At the r2SCAN meta-GGA level, SbOF₃ [P2₁2₁2₁] shows a u_rms(F) along a at 298 K of 0.128 Å, an rms vibrational amplitude of F in the b direction at 298 K of 0.124 Å and a u_rms,∥c(F, 298 K) of 0.122 Å.

According to r2SCAN meta-GGA, BaB₅O₇F₃ [Cmc2₁] has a u_rms(Ba) along a at 298 K of 0.074 Å, an rms vibrational amplitude of Ba in the b direction at 298 K of 0.124 Å, a u_rms,∥c(Ba, 298 K) of 0.092 Å, a u_rms(B) along a at 298 K of 0.076 Å, an rms vibrational amplitude of B in the b direction at 298 K of 0.133 Å and a u_rms,∥c(B, 298 K) of 0.087 Å.

At the r2SCAN+rVV10 level, MgSO₃·6H₂O [R3] shows a u_rms,∥c(Mg, 298 K) of 0.133 Å, a r.m.s. amplitude of thermal vibration of Mg transverse to the c-axis at T = 298 K of 0.115 Å, a u_rms,∥c(H, 298 K) of 0.200 Å, a r.m.s. amplitude of thermal vibration of H transverse to the c-axis at T = 298 K of 0.177 Å, a u_rms,∥c(S, 298 K) of 0.128 Å and a r.m.s. amplitude of thermal vibration of S transverse to the c-axis at T = 298 K of 0.143 Å.

According to r2SCAN+U, Fe(SeO₄)F [C2/c] has a u_rms(Fe) along a at 298 K of 0.075 Å, an rms vibrational amplitude of Fe in the b direction at 298 K of 0.095 Å, a u_rms,∥c(Fe, 298 K) of 0.071 Å, a u_rms(Se) along a at 298 K of 0.071 Å, an rms vibrational amplitude of Se in the b direction at 298 K of 0.081 Å and a u_rms,∥c(Se, 298 K) of 0.081 Å.

At the r2SCAN+rVV10 level, SrAg₂SiSe₄ [I222] shows a u_rms(Si) along a at 298 K of 0.096 Å, an rms vibrational amplitude of Si in the b direction at 298 K of 0.104 Å, a u_rms,∥c(Si, 298 K) of 0.106 Å, a u_rms(Se) along a at 298 K of 0.110 Å, an rms vibrational amplitude of Se in the b direction at 298 K of 0.117 Å and a u_rms,∥c(Se, 298 K) of 0.126 Å.

According to r2SCAN meta-GGA, Cu₂MnGeTe₂S₂ [C2] has a u_rms(Ge) along a at 298 K of 0.094 Å, an rms vibrational amplitude of Ge in the b direction at 298 K of 0.097 Å, a u_rms,∥c(Ge, 298 K) of 0.099 Å, a u_rms(Te) along a at 298 K of 0.106 Å, an rms vibrational amplitude of Te in the b direction at 298 K of 0.104 Å and a u_rms,∥c(Te, 298 K) of 0.102 Å.

According to r2SCAN+rVV10, Mg₅Te₄S [I4̄m2] has a u_rms,∥c(Mg, 298 K) of 0.148 Å, a r.m.s. amplitude of thermal vibration of Mg transverse to the c-axis at T = 298 K of 0.137 Å, a u_rms,∥c(Te, 298 K) of 0.138 Å, a r.m.s. amplitude of thermal vibration of Te transverse to the c-axis at T = 298 K of 0.130 Å, a u_rms,∥c(S, 298 K) of 0.137 Å and a r.m.s. amplitude of thermal vibration of S transverse to the c-axis at T = 298 K of 0.114 Å.

According to r2SCAN+rVV10, NbOF₃ [Cmcm] has a u_rms(Nb) along a at 298 K of 0.094 Å, an rms vibrational amplitude of Nb in the b direction at 298 K of 0.063 Å, a u_rms,∥c(Nb, 298 K) of 0.064 Å, a u_rms(O) along a at 298 K of 0.120 Å, an rms vibrational amplitude of O in the b direction at 298 K of 0.092 Å and a u_rms,∥c(O, 298 K) of 0.083 Å.

At the r2SCAN meta-GGA level, LaAuO₃ (lanthanum gold oxide) [P2₁/m] shows a u_rms(La) along a at 298 K of 0.071 Å, an rms vibrational amplitude of La in the b direction at 298 K of 0.072 Å, a u_rms,∥c(La, 298 K) of 0.081 Å, a u_rms(Au) along a at 298 K of 0.079 Å, an rms vibrational amplitude of Au in the b direction at 298 K of 0.069 Å and a u_rms,∥c(Au, 298 K) of 0.068 Å.

At the r2SCAN+rVV10 level, Ag2In2Se3S [C2] shows a u_rms(Ag) along a at 298 K of 0.200 Å, an rms vibrational amplitude of Ag in the b direction at 298 K of 0.184 Å, a u_rms,∥c(Ag, 298 K) of 0.213 Å, a u_rms(In) along a at 298 K of 0.131 Å, an rms vibrational amplitude of In in the b direction at 298 K of 0.134 Å and a u_rms,∥c(In, 298 K) of 0.138 Å.

At the r2SCAN+U level, K3CrO4 [Fmm2] shows a u_rms(K) along a at 298 K of 0.135 Å, an rms vibrational amplitude of K in the b direction at 298 K of 0.141 Å, a u_rms,∥c(K, 298 K) of 0.150 Å, a u_rms(Cr) along a at 298 K of 0.099 Å, an rms vibrational amplitude of Cr in the b direction at 298 K of 0.093 Å and a u_rms,∥c(Cr, 298 K) of 0.105 Å.

At the r2SCAN+rVV10 level, SrBi₂SnS₆ (strontium bismuth tin sulfide) [R3] shows a u_rms,∥c(Sr, 298 K) of 0.133 Å, a r.m.s. amplitude of thermal vibration of Sr transverse to the c-axis at T = 298 K of 0.127 Å, a u_rms,∥c(Bi, 298 K) of 0.121 Å, a r.m.s. amplitude of thermal vibration of Bi transverse to the c-axis at T = 298 K of 0.122 Å, a u_rms,∥c(Sn, 298 K) of 0.110 Å and a r.m.s. amplitude of thermal vibration of Sn transverse to the c-axis at T = 298 K of 0.104 Å.

At the r2SCAN+U level, LiFeP2O7 [P21] shows a u_rms(P) along a at 298 K of 0.068 Å, an rms vibrational amplitude of P in the b direction at 298 K of 0.071 Å, a u_rms,∥c(P, 298 K) of 0.069 Å, a u_rms(O) along a at 298 K of 0.094 Å, an rms vibrational amplitude of O in the b direction at 298 K of 0.090 Å and a u_rms,∥c(O, 298 K) of 0.097 Å.

According to r2SCAN+rVV10, As2Se2S [C2/m] has a u_rms(S) along a at 298 K of 0.109 Å, an rms vibrational amplitude of S in the b direction at 298 K of 0.105 Å and a u_rms,∥c(S, 298 K) of 0.118 Å.

At the r2SCAN meta-GGA level, Cu₂HgSnSe₂S₂ [C2] shows a u_rms(Sn) along a at 298 K of 0.098 Å, an rms vibrational amplitude of Sn in the b direction at 298 K of 0.103 Å, a u_rms,∥c(Sn, 298 K) of 0.103 Å, a u_rms(Se) along a at 298 K of 0.111 Å, an rms vibrational amplitude of Se in the b direction at 298 K of 0.109 Å and a u_rms,∥c(Se, 298 K) of 0.108 Å.

According to r2SCAN meta-GGA, HgZn(SeCN)₄ [I4̄] has a u_rms,∥c(N, 298 K) of 0.220 Å, a r.m.s. amplitude of thermal vibration of N transverse to the c-axis at T = 298 K of 0.203 Å, a u_rms,∥c(Se, 298 K) of 0.198 Å and a r.m.s. amplitude of thermal vibration of Se transverse to the c-axis at T = 298 K of 0.190 Å.